Within ωB97M-V//r2SCAN+rVV10, the reaction [C5H13O2Si]* + Ru(tmm)(CO)3 → [C5H13O2Si]Ru(tmm)(CO)2* + CO (Ru(tmm)(CO)3 = tricarbonyl(trimethylenemethane)ruthenium) at a full inhibitor layer of trimethoxy(propyl)silane (bound by Si(nPr)(OMe)3 + H* → SiC5H13O2* + CH4O; 2.8 per nm²), less one molecule per cell, on OH-terminated amorphous SiO2 (4.1 OH nm⁻²) (1.45 nm² cell) (remark: not checked against measurements; an unconfirmed saddle; one patch of a glass that a learned potential made; the slab has a lower form) is found to have an ETS relative to the separated reactants of 1.15 eV and a ΔE‡ (from the adsorbed state) of 2.03 eV. Within r2SCAN+rVV10, the reaction [CHO2]* + Hf(NMe2)4 → NMe2* + [CHO2]Hf(NMe2)3* (Hf(NMe2)4 = tetrakis(dimethylamido)hafnium) at a full inhibitor layer of HCOOH (bound by HCOOH → CHO2* + ½ H2; 7.4 per nm²) on bare W(110) surface (1.48 nm² cell) (remark: not checked against measurements; from a constrained structure, not a true saddle) is found to have an ETS relative to the separated reactants of 3.92 eV and a ΔE‡ (from the adsorbed state) of 5.14 eV. The reaction [C4H9S]* + HfCpCl3 → Cl* + [C4H9S]Hf(C5H5)Cl2 (HfCpCl3 = trichloro(cyclopentadienyl)hafnium) at a full inhibitor layer of butanethiol (bound by BuSH → C4H9S* + ½ H2; 5.7 per nm²), less one molecule per cell, on bare Ru(0001) surface (1.57 nm² cell) was studied in optB88-vdW//r2SCAN+rVV10 (remark: not checked against measurements; from a constrained structure, not a true saddle), where its ETS relative to the separated reactants equals 0.94 eV and its ΔE‡ (from the adsorbed state) equals 1.67 eV. Within r2SCAN+rVV10, the reaction N-H* + MoO2Cl2 → N-MoO2Cl* + HCl at a full inhibitor layer of acetylacetone (enol) (bound by Hacac + NH2* → C5H7O2* + NH3; 3.4 per nm²), less one molecule per cell, on non-crystalline Si3N4 with 4.3 surface NH2 and 4.3 surface NH per square nanometer (1.16 nm² cell) (remark: not checked against measurements; its edge-sharing tetrahedra may be unusually reactive; one patch of a glass that a learned potential made; the slab has a lower form) is found to have an ETS relative to the separated reactants of 0.13 eV, a ΔE‡ (from the adsorbed state) of 1.16 eV, an energy change of reaction from isolated reactants to adsorbed products of 0.02 eV and an overall reaction energy, separated reactants to separated products of 0.40 eV.